DFT results

Compound & Symmetry & System & Method & Remark & Surface energy γ [J m⁻²] & measured \\
\hline
HfZrCN & P4/mmm, no. 123 & (110) surface, 4.6 Å slab & PBE & doubtful: it includes the strain energy of another functional's geometry & 1.7 & - \\
alpha-cristobalite silica & - & (001) surface, 8.9 Å slab & LAK & doubtful: it includes the strain energy of another functional's geometry & 2.2 & SiO2 (phase not stated): mean surface energy = 0.287 J/m² (surface free energy in vacuo) \\